{"formula": "AlN", "case": "native N interstitial complexed with a Si-on-Al substitution, charge +1, spin 1/2, about Cs symmetry, nucleus: Al with 5 N at 1.85 to 2.20 Å, 2.2 Å from the atom with the most spin, mean of 2 alike", "xc": "DFT-HSE06", "remark": "the isotropic part lacks core polarization", "isotropic ²⁷Al hyperfine coupling a [MHz]": 10.8, "axial ²⁷Al hyperfine coupling b (A∥ = a + 2b) [MHz]": 2.85}
{"formula": "α-Al2O3", "sg": "R-3c", "case": "Hf on Al's site next to N on O's site, charge +1, spin 1/2, about C1 symmetry, nucleus: Al with 5 O at 1.86 to 2.00 Å and 1 N at 1.91 Å, 1.91 Å from the atom with the most spin", "xc": "DD-PBE0 on HSE06 geometries", "remark": "the isotropic part lacks core polarization", "isotropic ²⁷Al hyperfine coupling a [MHz]": -20.2, "axial ²⁷Al hyperfine coupling b (A∥ = a + 2b) [MHz]": 1.33}